Compound; Case; Method; Remark; (0/-1) charge transition level above the VBM of Al₀.₂₅Ga₀.₇₅N [eV]; (-1/-2) charge transition level above the VBM of Al₀.₂₅Ga₀.₇₅N [eV]; (-2/-3) charge transition level above the VBM of Al₀.₂₅Ga₀.₇₅N [eV]
Ga-site vacancy close to the interface of Si₃N₄ on the polar Al₀.₂₅Ga₀.₇₅N faces; Al₀.₂₅Ga₀.₇₅N side of interface 1 with Si₃N₄ (Al₀.₂₅Ga₀.₇₅N(0001), metal polarity), distance 3.2 Å; TASK; "one site in one model; the same calculation in HSE06 missed its lab check"; 1.09; 1.41; 1.89